Crystal; Space group; Functional; Colour CIELAB (L*); Colour CIELAB (a*); Colour CIELAB (b*); Colour CIELAB (C*)
Ti2PdAl8; P4/mmm, tetragonal; DFT-r2SCAN; 77; 1; -1; 1
LaPdAgIn; R3m; DFT-r2SCAN; 72; 2; 8; 8
Hf4GePN2; P-6m2, hexagonal; DFT-r2SCAN; 80; -1; 4; 4
VWMo3; Cmcm, orthorhombic; DFT-r2SCAN; 81; 1; 0.00; 1
Zr2S3; R-3, rhombohedral; DFT-r2SCAN; 51; 23; -6; 23
Ti4SiN3; P6_3/mmc, hexagonal; DFT-r2SCAN; 86; -6; 12; 13
Ba2Pd6SnB; R-3m; DFT-r2SCAN; 78; -3; 10; 10
Y2Au3Al4Sn; P-4m2, tetragonal; DFT-r2SCAN; 78; -2; 1; 2
ThPtIn; P-62m, hexagonal; DFT-r2SCAN; 79; 0.00; 4; 4
Sc4MgRuGa2; R-3m, rhombohedral; DFT-r2SCAN; 78; -1; 4; 5
CaAu2GaGe; P4/nmm, tetragonal; DFT-r2SCAN; 79; -3; 8; 8
Rb2Po5; C2/m; r²SCAN+rVV10; 72; 0.00; -2; 2
YbPb2P2; R-3m; r²SCAN+rVV10; 68; 3; -3; 4
Hf3ZrAl2; Fmm2, orthorhombic; DFT-r2SCAN; 76; -4; -1; 4
V3Al2; C2/c, monoclinic; DFT-r2SCAN; 80; 0.00; 1; 1
La2Ir3AuSn4; P-4m2, tetragonal; DFT-r2SCAN; 73; 0.00; 5; 5
HfTa2Mo3; P4/mmm; DFT-r2SCAN; 75; 3; 3; 4
Hf4SnC2Sb; P-6m2, hexagonal; DFT-r2SCAN; 74; 6; -1; 6
HfTiZnC; R3m; DFT-r2SCAN; 70; 9; -5; 10
Y4Ru3Pt; Pmmm, orthorhombic; DFT-r2SCAN; 74; 3; 9; 10
Y2Au4Zn3In; P-4m2, tetragonal; DFT-r2SCAN; 82; 5; 18; 19
CaCu4Zn; F-43m, cubic; DFT-r2SCAN; 83; -1; 6; 6
CaY3Rh8; R3m, rhombohedral; DFT-r2SCAN; 83; 6; 3; 7
HfTi4Sn; P6/mmm, hexagonal; DFT-r2SCAN; 80; -3; 2; 4